Calculated properties

[HSE06] U3O8 (Cmmm), +0.75% biaxial strain in the (010) plane: largest spin moment on one atom = 0.845 μB, energy relative to the unstrained cell = 2.157 meV/atom, mean in-plane stress, positive in tension = 3.026 GPa
[r2SCAN] Ba2CuO3 (Immm), +1.2% biaxial strain in the (001) plane: volume = 17.3 Å³/atom